DFT results

Task: estimate the r²SCAN result for potassium metaarsenate (P2$_{1}$2$_{1}$2$_{1}$, no. 19).
Answer: modulus of rigidity 13 GPa and E 32 GPa

Q: What does r²SCAN give for a neutral O monovacancy in ordered Mg$_{0.2}$Cd$_{0.8}$O (I$\bar{4}$, no. 82)?
A: The net moment change per monovacancy (ΔM$_{vac}$) is 0.00 μ_B.

Q: What does r2SCAN+rVV10 give for Cu$_{2}$InBSe$_{4}$ (I$\bar{4}$, no. 82)?
A: The formation energy E$_{f}$ of the most favorable swap defect between two different elements is 0.65 eV.

Q: What does r²SCAN give for Mg$_{7}$Zn$_{16}$GeS$_{24}$ (Pm, no. 6) (gap: own, wavelength: 589, thickness: 500)?
A: The calculated optical absorption edge minus bandgap is 0.47 eV, the calculated Kane energy E$_{P}$ of the lowest direct interband transition is 0.00 eV, the index of refraction n for 589 nm light is 2.33 and the birefringence (λ = 589 nm) is 0.012.

Q: What does G0W0 from r2SCAN (with r2SCAN's spin-orbit coupling added) give for AgVOF$_{4}$ (P2$_{1}$/c, no. 14)?
A: The calculated min. direct gap (G0W0, incl. SOC) is 3.59 eV and the calculated ΔE$_{g}$ (direct minus fundamental, SOC-corrected G0W0) is 0.00 eV.

Task: estimate the HSE result for Ba$_{2}$ZnUO$_{6}$ (Fm$\bar{3}$m, no. 225).
Answer: calculated direct gap E$_{g}$^dir 3.62 eV

Q: What does HSE give for ordered AgAlTe$_{0.5}$Se$_{1.5}$ (C2, no. 5)?
A: The calculated electronic band gap is 2.20 eV.

Task: estimate the r2SCAN+rVV10 result for Hg4MnAl2Te8 (I-4m2).
Answer: maximum atomic magnetic moment μ$_{max}$ 4.36 μ_B, saturation magnetization 0.00 T and E(lowest non-FM order) − E(FM) -13 meV per magnetic atom

Task: estimate the r2SCANh result for Y7GaNb8O32 (P1).
Answer: net spin moment 0.00 μB per atom

Q: What does r²SCAN give for a (021)-oriented C49 titanium disilicide surface?
A: The surface energy γ is 1.63 J/m^2.

Task: estimate the r²SCAN result for LaAuZnAs$_{2}$ (P3m1, no. 156).
Answer: theoretical density 8.03 g/cm³, formation energy ΔE$_{cp}$ relative to the most competing phases 42 meV atom⁻¹, E$_{coh}$ 3.73 eV per atom and total density of states (TDOS) at E$_{F}$ 0.03 per eV per atom

Task: estimate the HSE result for TlIn$_{5}$Se$_{7}$ (P2$_{1}$/m, no. 11).
Answer: calculated direct gap E$_{g}$^dir 0.77 eV and calculated band-gap energy (incl. SOC) 0.75 eV

Q: What does r2SCAN+rVV10 give for BiSbTe$_{3}$ (P2/m, no. 10)?
A: The theoretical density is 6.94 g/cm³, the formation energy ΔE$_{cp}$ relative to the most competing phases is 0 meV atom⁻¹ and the E$_{coh}$ is 2.75 eV per atom.

Q: What does r²SCAN give for a (211)-oriented TiCo$_{4}$Be$_{3}$ surface (P4/mmm, no. 123) (non-spin-polarized)?
A: The surface energy γ is 3.17 J/m^2.

Q: What does r2SCAN+U give for Ho8Cr7MoO32 (I222)?
A: The theoretical density is 6.04 g/cm³ and the formation energy ΔE$_{cp}$ relative to the most competing phases is 14 meV atom⁻¹.

Q: What does LDA give for Zn$_{3}$BeSe$_{4}$ (I$\bar{4}$2m, no. 121)?
A: The ionisation energy of a hydrogen-like donor is 21.0 meV, the effective donor Bohr radius a$_{D}$ is 35.9 angstrom and the ε$_{static}$ (point-charge screening) is 9.5.

Task: estimate the r²SCAN result for Ba$_{2}$ZnN$_{2}$ (I4/mmm, no. 139).
Answer: ΔH$_{f}$ -0.61 eV per atom

Task: estimate the GGA-PBEsol result for Ti$_{3}$Bi (Cmcm, no. 63).
Answer: net spin moment 0.00 μB per atom

Task: estimate the an optimally tuned hybrid (PBE-based, with a spin-orbit correction) result for BaGa$_{2}$B$_{2}$O$_{7}$ (Cmcm, no. 63).
Answer: calculated band gap indirectness (E$_{dir}$ − E$_{g}$) from the optimally tuned hybrid 0.02 eV

Task: estimate the r2SCAN+D4 result for SbAsTe3 (Pnma).
Answer: theoretical density 5.92 g/cm³ and formation energy ΔE$_{cp}$ relative to the most competing phases 29 meV atom⁻¹

Q: What does r²SCAN give for NaBiTe$_{2}$ (R$\bar{3}$m, no. 166)?
A: The formation energy E$_{f}$ of the most favorable swap defect between two different elements is 0.78 eV.

Q: What does r²SCAN give for a (112)-oriented Ta$_{2}$CoB$_{2}$ surface (Immm, no. 71) (remark: on (112), O next to Ta, H to Co and Ta)?
A: The r2SCAN activation energy for dissociation of adsorbed H$_{2}$O is 0.32 eV and the r2SCAN energy of H$_{2}$O fragments coadsorbed on neighboring sites is -2.06 eV.

Q: What does r²SCAN give for La2Pd2Ge (C2/c)?
A: The incompressibility is 88 GPa.

Q: What does r²SCAN give for a (112)-oriented YPdCd$_{2}$ surface (Cmcm, no. 63)?
A: The surface energy γ is 1.07 J/m^2.

Q: What does HSE give for CdAl$_{4}$P$_{4}$Se (Cm, no. 8)?
A: The calculated electronic band gap is 2.52 eV.

Task: estimate the r²SCAN result for Ti$_{4}$V$_{7}$MoO$_{28}$ (R3, no. 146).
Answer: ΔH$_{f}$ -2.70 eV per atom

Q: What does r2SCAN, against HSE06's band edges give for Si incorporated on the S sublattice in Cd$_{5}$OS$_{4}$ (I$\bar{4}$m2, no. 119)?
A: The defect emission peak energy is 0.00 eV and the classical capture barrier is 0.00 eV.

Task: estimate the r²SCAN result for a (331)-oriented Hf$_{2}$MoIn surface (Fm$\bar{3}$m, no. 225).
Answer: surface energy γ 1.99 J/m^2

Q: What does r²SCAN give for MgMoN$_{2}$ (P6$_{3}$/mmc, no. 194)?
A: The ΔH$_{f}$ is -1.08 eV per atom.

Q: What does r²SCAN give for a (100)-oriented cubic Laves phase LaMg$_{2}$ surface?
A: The workfunction is 3.18 eV.

Q: What does a hydrogen-like model (on r2SCAN's band mass) give for Cl incorporated on the S sublattice in vysotskite (palladium sulfide) (remark: a hydrogen-like estimate)?
A: The dopant donor ionization energy E$_{C}$ − E$_{D}$ is 0.02 eV and the ionization energy of the deepest defect level, measured from the nearer band edge is 0.02 eV.

Task: estimate the r²SCAN result for YPd2Al (Fm-3m).
Answer: theoretical density 7.63 g/cm³, E$_{coh}$ 4.84 eV per atom and total density of states (TDOS) at E$_{F}$ 0.482 per eV per atom